First-principles data

1. amorphous InGaZnO4 of low density (5.53 g/cm³), In atom (bonded to 5 O; 3.74 Å from the defect) at interstitial H (charge -1; as a hydroxyl; nearest metals Ga at 2.4 Å, Ga at 2.5 Å, Zn at 2.5 Å, Zn at 2.7 Å and In at 2.9 Å): LAK on r²SCAN geometries (remark: such values missed their lab check, which had only other elements; a learned potential made the glass; metals trap two of the electrons, and in HSE06 such forms are almost never as stable as charge +1; includes a lasting rearrangement of the glass) ¹¹⁵In NMR quadrupolar coupling parameter C_Q -162 MHz